DFT results

N-MoOF3* on amorphous Si3N4 (4.3 NH2 nm⁻², 4.3 NH nm⁻²) formed from MoOF4 and N-H* by HF elimination, reaction MoOF3* + H2 → MoHF3(OH)*, 1.16 nm² cell, gas at 10 Pa by transition-state theory on r²SCAN+rVV10 (remark: not checked against measurements; its edge-sharing tetrahedra may be unusually reactive; one patch of a glass that a learned potential made; the product can fall back, so it assumes a further step that takes 1 s; the slab has a lower form; with estimated vibrations) -> log10 of the site-normalized net reaction rate in s⁻¹ at 150 °C, with competing channels neglected -26.4, log10 of the site-normalized net reaction rate in s⁻¹ at 250 °C, with competing channels neglected -23.3, log10 of the site-normalized net reaction rate in s⁻¹ at 350 °C, with competing channels neglected -21.2, log10 of the site-normalized net reaction rate in s⁻¹ at 450 °C, with competing channels neglected -19.7
Si(110):H with one Si–H bond per top-layer atom, reaction Si-H* + SiMe3(NMe2) → Si-NMe2* + SiHMe3 (SiMe3(NMe2) = (dimethylamino)trimethylsilane), 1.25 nm² cell, gas at 10 Pa by transition-state theory on rev-vdW-DF2//r²SCAN+rVV10 (remark: this method missed its lab check on sticking probabilities; with estimated vibrations) -> log10 of the site-normalized net reaction rate in s⁻¹ at 150 °C, with competing channels neglected -25.8, log10 of the site-normalized net reaction rate in s⁻¹ at 250 °C, with competing channels neglected -21.3, log10 of the site-normalized net reaction rate in s⁻¹ at 350 °C, with competing channels neglected -18.3, log10 of the site-normalized net reaction rate in s⁻¹ at 450 °C, with competing channels neglected -16.1
amorphous SiO2 with 4.1 OH/nm², reaction O-H* + WF6 → O-WF5* + HF at a full inhibitor layer of (dimethylamino)trimethylsilane (bound by SiMe3(NMe2) + H* → SiC3H9* + C2H7N; 2.8 per nm²), less one molecule per cell,, 1.45 nm² cell, gas at 10 Pa by transition-state theory on optB88-vdW//r²SCAN+rVV10 (remark: not checked against measurements; one patch of a glass that a learned potential made; the slab has a lower form; with estimated vibrations) -> log10 of the site-normalized net reaction rate in s⁻¹ at 250 °C, with competing channels neglected -6.4, log10 of the site-normalized net reaction rate in s⁻¹ at 400 °C, with competing channels neglected -5.0, log10 of the site-normalized net reaction rate in s⁻¹ at 550 °C, with competing channels neglected -4.1
bare molybdenum(110), reaction Mo(PhEt)2 → C16H19Mo* + H* (by C-H scission; Mo(PhEt)2 = bis(ethylbenzene)molybdenum) at a full inhibitor layer of 3-hexyne (bound by hexyne → C6H9* + ½ H2; 3.3 per nm²), 1.54 nm² cell, gas at 10 Pa by transition-state theory on optB88-vdW//r²SCAN+rVV10 (remark: not checked against measurements; a structure isn't fully relaxed; assumes that the H is carried off; with estimated vibrations) -> log10 of the site-normalized net reaction rate in s⁻¹ at 150 °C, with competing channels neglected -13.9, log10 of the site-normalized net reaction rate in s⁻¹ at 250 °C, with competing channels neglected -11.6, log10 of the site-normalized net reaction rate in s⁻¹ at 350 °C, with competing channels neglected -10.1
amorphous Al2O3 with 7.2 OH per nm², reaction O-H* + Mo(NtBu)2(NMe2)2 → O-Mo(NtBu)(NHtBu)(NMe2)2* (Mo(NtBu)2(NMe2)2 = bis(tert-butylimido)bis(dimethylamido)molybdenum), 2.22 nm² cell, gas at 10 Pa by transition-state theory on ωB97M-V//r²SCAN+rVV10 (remark: r2SCAN+rVV10 missed its lab check on sticking probabilities; a lower path may exist; a proton moves first, over the path's highest saddle; includes a surface proton's move; one patch of a glass that a learned potential made; the product can fall back, so it assumes a further step that takes 1 s; the product is barely a minimum; the slab has a lower form) -> log10 of the site-normalized net reaction rate in s⁻¹ at 150 °C, with competing channels neglected -0.6, log10 of the site-normalized net reaction rate in s⁻¹ at 250 °C, with competing channels neglected -4.1, log10 of the site-normalized net reaction rate in s⁻¹ at 350 °C, with competing channels neglected -6.7, log10 of the site-normalized net reaction rate in s⁻¹ at 450 °C, with competing channels neglected -8.6
native cobalt oxide, modelled as wurtzite CoO(0001) with 5.7 bridging OH/nm², reaction Ru(tmm)(CO)3 → Ru(tmm)(CO)2* + CO (Ru(tmm)(CO)3 = tricarbonyl(trimethylenemethane)ruthenium), 1.40 nm² cell, gas at 10 Pa by transition-state theory on rev-vdW-DF2//r²SCAN+rVV10 (remark: this method missed its lab check on sticking probabilities; a lower path may exist; this method nearly closes the oxide's gap) -> log10 of the site-normalized net reaction rate in s⁻¹ at 150 °C, with competing channels neglected -12.0, log10 of the site-normalized net reaction rate in s⁻¹ at 250 °C, with competing channels neglected -9.8, log10 of the site-normalized net reaction rate in s⁻¹ at 350 °C, with competing channels neglected -8.3, log10 of the site-normalized net reaction rate in s⁻¹ at 450 °C, with competing channels neglected -7.2
bare ruthenium(0001), reaction HfCl4 → HfCl3* + Cl* at a full inhibitor layer of diethyl sulfide (bound by Et2S → C2H5S* + C2H5*; 2.5 per nm²), less one molecule per cell,, 1.57 nm² cell, gas at 10 Pa by transition-state theory on r²SCAN+rVV10 (remark: not checked against measurements; an unconfirmed saddle; the product can fall back, so it assumes a further step that takes 1 s; with estimated vibrations) -> log10 of the site-normalized net reaction rate in s⁻¹ at 150 °C, with competing channels neglected 1.1, log10 of the site-normalized net reaction rate in s⁻¹ at 250 °C, with competing channels neglected 1.0, log10 of the site-normalized net reaction rate in s⁻¹ at 350 °C, with competing channels neglected 0.9
bare W(110), reaction Mo(CO)6 → Mo(CO)5* + CO* at a full inhibitor layer of benzotriazole (bound by benzotriazole → C6H5N3*; 2.0 per nm²), less one molecule per cell,, 1.48 nm² cell, gas at 10 Pa by transition-state theory on r²SCAN+rVV10 (remark: not checked against measurements; an upper limit; other bonds change too; with estimated vibrations) -> log10 of the site-normalized net reaction rate in s⁻¹ at 150 °C, with competing channels neglected 4.2, log10 of the site-normalized net reaction rate in s⁻¹ at 250 °C, with competing channels neglected 4.2, log10 of the site-normalized net reaction rate in s⁻¹ at 350 °C, with competing channels neglected 4.1
amorphous HfO2 with 6.7 OH/nm², reaction Hf(NMe2)4 → HfC8H24N4(H)* (in which the surface's O-H bond parts, with what it took from the surface in brackets; Hf(NMe2)4 = tetrakis(dimethylamido)hafnium) at a full inhibitor layer of bis(dimethylamino)dimethylsilane (bound by SiMe2(NMe2)2 + H* → SiC4H12N* + C2H7N; 1.7 per nm²), 1.19 nm² cell, gas at 10 Pa by transition-state theory on ωB97M-V//r²SCAN+rVV10 (remark: not checked against measurements; a product has no bond to the surface, and might desorb; one patch of a glass that a learned potential made; the product can fall back, so it assumes a further step that takes 1 s; with estimated vibrations) -> log10 of the site-normalized net reaction rate in s⁻¹ at 150 °C, with competing channels neglected -17.4, log10 of the site-normalized net reaction rate in s⁻¹ at 250 °C, with competing channels neglected -18.0, log10 of the site-normalized net reaction rate in s⁻¹ at 350 °C, with competing channels neglected -18.5
a-Si2N2O with NH2, OH and NH surface densities of 1.7, 3.4 and 3.4 nm⁻², reaction O-H* + SnCl4 → O-SnCl3* + HCl, 1.18 nm² cell, gas at 10 Pa by transition-state theory on optB88-vdW//r²SCAN+rVV10 (remark: r2SCAN+rVV10 missed its lab check on sticking probabilities; its edge-sharing tetrahedra may be unusually reactive; one patch of a glass that a learned potential made; the slab has a lower form; with estimated vibrations) -> log10 of the site-normalized net reaction rate in s⁻¹ at 150 °C, with competing channels neglected 3.0, log10 of the site-normalized net reaction rate in s⁻¹ at 250 °C, with competing channels neglected 2.2, log10 of the site-normalized net reaction rate in s⁻¹ at 350 °C, with competing channels neglected 1.6, log10 of the site-normalized net reaction rate in s⁻¹ at 450 °C, with competing channels neglected 1.1
Cu2O(100) with a bridging OH density of 5.6 nm⁻², as a model of the native oxide on Cu, reaction Hf(NMe2)4 → Hf(NMe2)3* + NMe2* (Hf(NMe2)4 = tetrakis(dimethylamido)hafnium) at a full inhibitor layer of acetic acid (bound by AcOH + OH* → C2H3O2* + H2O; 5.6 per nm²), 1.43 nm² cell, gas at 10 Pa by transition-state theory on rev-vdW-DF2//r²SCAN+rVV10 (remark: not checked against measurements; a surface atom is drawn up, over an unknown barrier; from a constrained structure, not a true saddle; in the adsorbed product the ligand only bridges to the surface; its electronic state is in doubt; the product can fall back, so it assumes a further step that takes 1 s; with estimated vibrations) -> log10 of the site-normalized net reaction rate in s⁻¹ at 150 °C, with competing channels neglected -40.6, log10 of the site-normalized net reaction rate in s⁻¹ at 250 °C, with competing channels neglected -36.6, log10 of the site-normalized net reaction rate in s⁻¹ at 350 °C, with competing channels neglected -33.8
amorphous Ta2O5 with 4.7 OH/nm², reaction O-H* + Hf(NMe2)4 → O-Hf(NMe2)3* + HNMe2 (Hf(NMe2)4 = tetrakis(dimethylamido)hafnium) at a full inhibitor layer of butanethiol (bound by BuSH + OH* → C4H9S* + H2O; 3.1 per nm²), 1.27 nm² cell, gas at 10 Pa by transition-state theory on ωB97M-V//r²SCAN+rVV10 (remark: not checked against measurements; from a constrained structure, not a true saddle; one patch of a glass that a learned potential made; the slab has a lower form; with estimated vibrations) -> log10 of the site-normalized net reaction rate in s⁻¹ at 150 °C, with competing channels neglected 0.1, log10 of the site-normalized net reaction rate in s⁻¹ at 250 °C, with competing channels neglected -1.1, log10 of the site-normalized net reaction rate in s⁻¹ at 350 °C, with competing channels neglected -2.0